Computed values

crystal & space group & case & method & remark & result \\
\hline
amorphous multicomponent oxide with In, Ga and Zn cations in a mole ratio of 1:3:2 & - & Ga atom (neighbours O at 1.83, 1.85, 1.86 and 1.87 Å; nearest metal Ga at 2.81 Å; 2.18 Å from the defect) at an O vacancy (charge +2; the missing O was bonded to 2 Ga and 1 Zn; nearest metals Ga at 2.0 Å, Zn at 2.2 Å, Ga at 2.2 Å, Ga at 2.9 Å and Ga at 2.9 Å) & LAK ΔSCF on r²SCAN geometries & not checked against measurements; a learned potential made the glass; without the cell's charged background, about 0.2 eV higher per unit of positive charge & Ga 2p binding energy relative to the average for gallium in the defect-free film 0.38 eV \\
double-layer WSSe with AbA BcB stacking order and S-terminated outer surfaces (planes S, W, Se, Se, W, S) & - & under a vertical pressure of 2 GPa, sites lettered from the bottom, anions in capitals & optB86b-vdW & not checked against measurements & electrostatic potential difference (vacuum above minus vacuum below) -59.4 mV; interlayer shear phonon frequency with the layers treated as rigid 20.2 cm^-1; rigid-layer compressional mode frequency 35.8 cm^-1; valence band splitting at the K point (top two bands) 78 meV; V_top − V_bottom (mean electrostatic potential at each layer's atoms) -56.4 mV \\
zinc-blende GaAs & F-43m, No. 216 & tin–zinc complex (Sn_Ga–Zn_Ga), charge 0 & DFT (r2SCAN) & such values missed their lab check; one k-point can split like atoms by about 0.3 eV & initial-state shift in As 3d core-electron binding energy (ΔCEBE) from its perfect-crystal value, for a single atom 1.5 Å from the defect center 0.00 eV; initial-state contribution to the As 3d XPS binding-energy shift from the pristine crystal, averaged over 2 atoms 3.1 Å from the defect centre -0.32 eV; initial-state contribution to the As 3d XPS binding-energy shift from the pristine crystal, averaged over 2 atoms 3.3 Å from the defect centre 0.28 eV; initial-state shift in As 3d core-electron binding energy (ΔCEBE) from its perfect-crystal value, for a single atom 4.2 Å from the defect center -0.35 eV; initial-state shift in As 3d core-electron binding energy (ΔCEBE) from its perfect-crystal value, for a single atom 4.4 Å from the defect center 0.30 eV \\
GeS2 with an amorphous structure & - & reaction Ge-S + HCl → Ge-Cl + H-S of one molecule with one Ge-S bond, mean over 3 typical bonds & rev-vdW-DF2 on r²SCAN+rVV10 geometries & barely checked against measurements; a learned potential made the glass; probably about 0.2 eV too low, to judge by coupled cluster on molecules; at some sites a higher saddle may lie on the way & energy of the activated complex relative to the free gas and the bare glass 0.83 eV; energy barrier relative to the most stable pre-reaction complex at the bond 0.98 eV \\
SiGe (F-43m) with V on 3.12% of the Si sites (7.3×10²⁰ cm⁻³) & - & ordered alloy, periodic array of neutral dopants, at the undoped r2SCAN lattice, no spin-orbit coupling & TASK on r²SCAN geometries & not checked against measurements & doping-induced valence band edge shift (aligned at the host cores) -0.058 eV; valence-band-edge spectral weight after doping 86 %; vanadium character of the valence band edge 10 %; exchange splitting of the valence band maximum (minority minus majority spin) 0.227 eV; dopant-induced CB edge shift (host-core reference) 0.044 eV; unfolded weight at the conduction band edge Ec 72 % \\
Ge (Fd-3m) doped with 1.56 at.% substitutional V (6.8×10²⁰ cm⁻³) & - & periodic array of neutral dopants, at the undoped r2SCAN lattice, no spin-orbit coupling, conduction band edge taken at L & DFT (r2SCAN) & not checked against measurements & free-hole count per dopant 1 \\
amorphous In-Ga oxide (In:Ga = 1:5) & - & Ga atom (neighbours O at 1.87, 1.89 and 1.94 Å; nearest metal Ga at 3.00 Å; 1.69 Å from the defect) with the most spin in its sphere at an O vacancy with one H 2.1 Å away (charge 0; as H on metal; the missing O was bonded to 3 Ga; the metals nearest to the vacant site are Ga at 1.7 Å, Ga at 2.2 Å, Ga at 2.4 Å, Ga at 3.2 Å and Ga at 3.4 Å) & LAK on r²SCAN geometries & a learned potential made the glass; this form is never the stable one in HSE06 & atomic s spin population ρs in the PAW sphere 0.201 electrons; α minus β p-electron population in the atom's PAW sphere 0.127 electrons; on-site d spin population (PAW sphere) -0.001 electrons \\
bare Ge(111), with adatoms and rest atoms (2×2) & - & recoil ejection of Ge from the surface, kick along the outward normal to the Ge atom, which has 4 Ge-Ge bonds to the surface and is outermost, 1.66 nm² cell at 0 K & r²SCAN+rVV10 on r²SCAN geometries & the same calculation in r2SCAN missed its lab check on differences between elements' cohesive energies & unrelaxed removal energy of neutral Ge (all atoms fixed) 5.07 eV \\